{"formula": "Fm-3m Pt(111) on Pm-3m LuPd(111)", "xc": "r2SCAN+rVV10", "work per unit area to separate the interface into two free surfaces [J/m^2]": 4.18, "shortest nearest-neighbour distance across the interface [Å]": 2.62, "CPD [eV]": 3.07}